DFT results

[optB88-vdW//rev-vdW-DF2] CH4* → CH3* + H* on an Al3Sc(111) slab (Al/Sc-terminated) with a preadsorbed CH3 coverage of 8.6 nm⁻², periodic surface cell of 1.16 square nanometres (remark: not checked against measurements): surface reaction energy ΔE, each adsorbate in its own cell = 0.85 eV
[r2SCAN+rVV10] hydroxylated α-Al2O3(0001), with 15.3 bridging OH per nm², reaction O-H* + (O)2Ti(OiPr)2* → (O)3Ti(OiPr)* + iPrOH (later ligand exchange; following O-H* + Ti(OiPr)4 → O-Ti(OiPr)3* + iPrOH and then O-H* + O-Ti(OiPr)3* → (O)2Ti(OiPr)2* + iPrOH; the grafted Ti is bonded to two O and one OH of the surface), computational cell spanning 1.37 nm^2 (remark: not checked against measurements): reaction energy to the separated products = 0.75 eV, reaction energy to the adsorbed products, before desorption = 0.21 eV, gaseous product desorption energy = 0.54 eV
[ωB97M-V//r2SCAN+rVV10] hydroxylated monoclinic HfO2(-111) with 2.3 terminal and 2.3 bridging OH/nm², reaction O-H* + O-Ti(OiPr)3* → (O)2Ti(OiPr)2* + iPrOH (later ligand exchange; following O-H* + Ti(OiPr)4 → O-Ti(OiPr)3* + iPrOH; the grafted Ti is bonded to two O of the surface), 1.31 nm² simulation cell (remark: not checked against measurements): reaction energy to the separated products = 3.03 eV, reaction energy to infinitely separated products (best site among those sampled) = 2.59 eV, reaction energy to the adsorbed products, before desorption = 1.52 eV, product desorption energy = 1.51 eV
[HSE06-D3(BJ)//r2SCAN+rVV10 with a ωB97M-V cluster correction] β-Si3N4(10-10) with 4.5 NH2 and 4.5 NH per nm², etch step (*N)3Si(NH2) + HCl(g) → (*N)2SiCl(NH2) + *NH (HCl breaking the Si-N back bond), 1.32 nm² cell (remark: not checked against measurements): E(product) − E(separated reactants) = 0.51 eV
[r2SCAN+rVV10//rev-vdW-DF2] loss of one H atom from adsorbed NH2N to the Pt(111) surface, leaving NHN* and H* (remark: not checked against measurements): surface reaction energy ΔE, each adsorbate in its own cell = 0.00 eV
[rev-vdW-DF2] the reaction SiI3CH3* → SiI2CH3* + I* on Mo/Si-terminated tetragonal MoSi2(110) (remark: not checked against measurements): surface reaction energy ΔE, each adsorbate in its own cell = -0.71 eV
[rev-vdW-DF2] reaction Al(CH3CH(CH2)CH3)(N(CH3)2)* → Al(CH3CH(CH2)CH3)* + N(CH3)2* on Al-terminated D023-ZrAl3(110) (remark: this method puts whole depositions too far uphill): surface reaction energy ΔE, each adsorbate in its own cell = -0.02 eV
[rev-vdW-DF2] elementary step HCOOH* → CHOH* + O* on CO-covered Mo(110) with 7.1 preadsorbed CO per nm², periodic surface cell of 1.12 square nanometres (remark: not checked against measurements): surface reaction energy ΔE, each adsorbate in its own cell = -1.01 eV
[RPBE//rev-vdW-DF2] splitting of surface-bound Ru(CH3C(CH2)CH3)Cl3 into RuCl3 and CH3C(CH2)CH3 adsorbates on the aluminum/ruthenium-terminated (110) face of RuAl (remark: this method puts whole depositions too far uphill): surface reaction energy ΔE, each adsorbate in its own cell = -0.02 eV
[r2SCAN+rVV10//rev-vdW-DF2] reaction Hf(N(CH3)2)3(NH2)* → Hf(HN(CH3)2)(N(CH3)2)2(NH)* on Hf/N-terminated HfN(100) (remark: this method puts whole depositions too far uphill): surface reaction energy ΔE, each adsorbate in its own cell = 0.49 eV
[RPBE//r2SCAN+rVV10] bare TiN(100) surface, etch step XeF2(g) → 2 F (each on 1 Ti) + Xe (near the surface, with no covalent bond to it) (XeF2 breaking its Xe-F bond), in-plane supercell area: 1.16 nm2 (remark: not checked against measurements): E(product) − E(separated reactants) = -6.78 eV
[r2SCAN+rVV10//rev-vdW-DF2] detachment of acac from SiH in SiHOC(CH3)(CHC(CH3)(O))* on Ir(100), with both fragments remaining adsorbed, acac: acetylacetonate (remark: not checked against measurements): surface reaction energy ΔE, each adsorbate in its own cell = -0.68 eV
[r2SCAN+rVV10//rev-vdW-DF2] reaction iPr-amd* → CH3CH(CH3)NC(CH3)NC(CH3)CH3* + H* on Al-terminated NiAl(100), iPr-amd: N,N'-diisopropylacetamidinate (remark: not checked against measurements): surface reaction energy ΔE, each adsorbate in its own cell = -0.12 eV
[optB88-vdW//rev-vdW-DF2] the reaction Zr(MeCp)(CH3)* → Zr(MeCp)* + CH3* on Si-terminated ZrSi2(021) (axes c < a < b) (remark: this method puts whole depositions too far uphill): surface reaction energy ΔE, each adsorbate in its own cell = -1.11 eV
[optB88-vdW//rev-vdW-DF2] the reaction ScCp2Cl* + Si* → ScCp2* + SiCl* on Sc/Si-terminated ScSi(010) (axes c < a < b) (remark: this method puts whole depositions too far uphill; a bond is so stretched that an adsorbate may be little more than its pieces): surface reaction energy ΔE, each adsorbate in its own cell = 1.12 eV
[rev-vdW-DF2] the reaction HI* → H* + I* on Ni/Si-terminated NiSi(111) precovered with 6.0 I per nm², 1.16 nm² cell (remark: not checked against measurements; an adsorbed state may be short-lived; the surface itself rearranges; the layer rearranges into a higher form than its reference, and a lower one may exist): surface reaction energy ΔE, each adsorbate in its own cell = -0.38 eV